compound; case; theory; remark; Zn 2p BE shift vs. mean Zn BE of the defect-free film [eV]
amorphous InGaZnO4; "Zn atom (with a share of the trapped electrons; neighbours O at 2.07, 2.09 and 2.11 Å; nearest metal Zn at 2.79 Å; 1.62 Å from the defect) at an O vacancy (charge 0; the missing O was bonded to 1 In and 3 Zn; nearest metals Zn at 1.6 Å, In at 1.7 Å, Zn at 1.8 Å, Zn at 2.8 Å and Zn at 3.3 Å)"; LAK ΔSCF on r²SCAN geometries; "not checked against measurements; a learned potential made the glass; includes a lasting rearrangement of the glass"; 0.28